First-principles data

Ga$_{2}$Co$_{3}$ (P4/mmm, tetragonal), (111) face by r²SCAN => surface energy 1.8 J/m²
Cu$_{6}$Sr$_{2}$As$_{5}$ (I4/mmm, tetragonal), (001) face by r²SCAN => surface energy 0.7 J/m²
ZnHg$_{2}$S$_{3}$ (Cmc2$_{1}$, orthorhombic), (010) face by r²SCAN+rVV10 => surface energy 0.4 J/m²
hexagonal antiperovskite Ba$_{3}$SbN (P6$_{3}$/mmc, hexagonal), (11$\bar{2}$0) face by r²SCAN+rVV10 => surface energy 0.7 J/m²
W$_{3}$V (Fm$\bar{3}$m, cubic), (331) face by r²SCAN => surface energy 3.7 J/m²
Fe$_{3}$Ta$_{4}$ (P6/mmm, hexagonal), (10$\bar{1}$1) face by r²SCAN => surface energy 3.0 J/m²
OsCe$_{3}$Si (Fmmm, orthorhombic), (115) face by r²SCAN => surface energy 1.1 J/m²
CdHg$_{2}$TeSe$_{2}$ (Cmc2$_{1}$, orthorhombic), (010) face by r²SCAN+rVV10 => surface energy 0.3 J/m²